formula  method  Ti-F separation at the saddle point for the dissociating bond [angstrom]  F···Si distance in the TS geometry (bond making) [angstrom]  abs(ν_imag) at the TS, rigid slab [1/cm]  q_ads(TS), net Bader charge [e]  zero-point energy contribution to the forward activation barrier [eV]
reaction TiF4* + Si* → TiF3* + SiF* on Si/Ti-terminated C54-TiSi2(131) (axes a < b < c)  rev-vdW-DF2  3.51  2.34  106  -0.63  -0.02